Compound & System & Theory & Remark & Transition-state energy relative to that on the clean surface, both referenced to the gas phase [eV] \\
\hline
reaction Ru(dmpd)2* + O* → Ru(CH3C(CH)CHC(CH2)CH3)(dmpd)* + OH* on Ru(0001) precovered with 7.5 O per nm² & 1.59 nm² cell, dmpd: 2,4-dimethylpentadienyl & r2SCAN+rVV10//rev-vdW-DF2 & the same calculation in rev-vdW-DF2 missed its lab check on clean surfaces' barriers; the clean surface's cell may differ in width & 0.63 \\